{"compound": "amorphous In-Ga-Zn-O (In:Ga:Zn = 4:2:3)", "system": "Zn atom (neighbours O at 1.93, 1.97, 2.05 and 2.05 Å; nearest metal Ga at 3.16 Å; 2.48 Å from the defect) at interstitial H (charge +1; as a hydroxyl; nearest metals Zn at 2.4 Å, Zn at 2.5 Å, Zn at 2.6 Å, In at 2.8 Å and In at 3.6 Å)", "method": "r²SCAN", "remark": "not checked against measurements; a learned potential made the glass; includes a lasting rearrangement of the glass; without the cell's charged background, about 0.2 eV higher per unit of positive charge; with the core hole its sign may differ", "Zn 1s BE shift (initial state only) vs. mean Zn BE of the defect-free film [eV]": 0.05, "initial-state Zn 1s core-level binding energy shift relative to the same atom in the defect-free structure [eV]": 0.26}
{"compound": "amorphous In-Ga-Zn-O (In:Ga:Zn = 2:1:1)", "system": "Zn atom (bonded to 4 O; 3.82 Å from the defect) at interstitial H (charge +1; as a hydroxyl; nearest metals In at 2.6 Å, Ga at 2.6 Å, In at 2.7 Å, Ga at 2.8 Å and In at 2.8 Å)", "method": "r²SCAN", "remark": "not checked against measurements; a learned potential made the glass; without the cell's charged background, about 0.2 eV higher per unit of positive charge; with the core hole its sign may differ", "Zn 1s BE shift (initial state only) vs. mean Zn BE of the defect-free film [eV]": 0.37, "initial-state Zn 1s core-level binding energy shift relative to the same atom in the defect-free structure [eV]": -0.02}
{"compound": "amorphous In-Ga-Zn-O (In:Ga:Zn = 2:1:2)", "system": "Zn atom (bonded to 5 O; 2.58 Å from the defect) at interstitial H (charge +1; as a hydroxyl; nearest metals Zn at 2.5 Å, Zn at 2.6 Å, In at 2.8 Å, Zn at 2.9 Å and Zn at 3.0 Å)", "method": "r²SCAN", "remark": "not checked against measurements; a learned potential made the glass; without the cell's charged background, about 0.2 eV higher per unit of positive charge; with the core hole its sign may differ", "Zn 1s BE shift (initial state only) vs. mean Zn BE of the defect-free film [eV]": 0.35, "initial-state Zn 1s core-level binding energy shift relative to the same atom in the defect-free structure [eV]": 0.38}
{"compound": "amorphous Ga-Zn-O with Ga:Zn = 1:2", "system": "Zn atom (bonded to 4 O; 2.37 Å from the defect) at interstitial H (charge -1; as a hydroxyl; nearest metals Zn at 2.4 Å, Ga at 2.4 Å, Zn at 2.4 Å, Zn at 2.7 Å and Zn at 2.7 Å)", "method": "r²SCAN", "remark": "not checked against measurements; a learned potential made the glass; metals trap two of the electrons, and in HSE06 such forms are almost never as stable as charge +1; without the cell's charged background, about 0.2 eV higher per unit of positive charge; with the core hole its sign may differ", "Zn 1s BE shift (initial state only) vs. mean Zn BE of the defect-free film [eV]": -0.03, "initial-state Zn 1s core-level binding energy shift relative to the same atom in the defect-free structure [eV]": -0.26}